First-principles data

We ran r2SCAN+rVV10 on C$_{18}$H$_{16}$CuNa$_{2}$O$_{16}$ in P$\bar{1}$ and found that its opposite-spin valence band edge below the VBM is 0.43 eV and its energy of the other spin channel's band edge above the conduction band minimum is 1.35 eV.